First-principles data

* quartz (SiO2) (space group P3_221, No. 154), F_i–F_i center, charge -1, spin 1/2, about C1 symmetry, nucleus: O with 2 Si at 1.61 to 1.62 Å, 2.61 Å from the atom with the most spin: DFT-HSE06 (remark: this charge is never the stable one; HSE06, which gave the structure, may spread the hole too far) l = 1 component of the spin population in the atom's PAW sphere 0.021 electrons